Computed values

1. Cs5AuSOSe [P4mm]: HSE (remark: doubtful: it includes the strain energy of another functional's geometry) formation energy -1.00 eV per atom
2. orthorhombic Mo₂Si₄TiW [Pmm2]: BEEF-vdW formation energy -0.24 eV per atom
3. orthorhombic AuBiCsRb [Ama2]: PET-OMAD-S (machine-learned potential) formation energy -0.39 eV per atom
4. hexagonal MgPt₂ [P6̄2m]: r²SCAN formation energy -0.61 eV per atom
5. CsRbAgCl7 [I-4m2]: TM formation energy -1.07 eV per atom
6. monoclinic CaFO [C2/m]: GGA-PBEsol formation energy -3.00 eV per atom
7. A15 Mo₃Sn [Pm3̄n]: DFT-LDA formation energy 0.01 eV per atom
8. Ba2Pb3SnS6 [C2]: SCAN (remark: doubtful: it includes the strain energy of another functional's geometry) formation energy -1.18 eV per atom